| compound | system | theory | remark | result |
|---|---|---|---|---|
| the transition state of the gas-phase reaction HfCpCl3 + HOSiH2OSiH2OH → Hf(OSiH2OSiH2OH)CpCl2 + HCl | singlet path; second reactant: a molecular model of a pair of neighbouring silanols; surface modeled: silica | ωB97X-D3(BJ) | another of the model's groups binds in the highest saddle, which may lie too low | unsigned imaginary frequency νi 74 cm-1; length of the additional Hf-O bond between the two reactants 2.33 angstrom; Mayer bond index of the additional Hf–O bond joining the two reactants 0.36; net charge of the first reactant fragment from Hirshfeld population analysis 0.05 e |
| transition state of the gas-phase addition MoO2(acac)2 + H2 → Mo(acac)2(OH)2 | singlet path; acac: acetylacetonate | ωB97X-D3(BJ) | - | unsigned imaginary frequency νi 1921 cm-1; length of the additional Mo-H bond between the two reactants 2.41 angstrom; net charge of the first reactant fragment from Hirshfeld population analysis -0.06 e |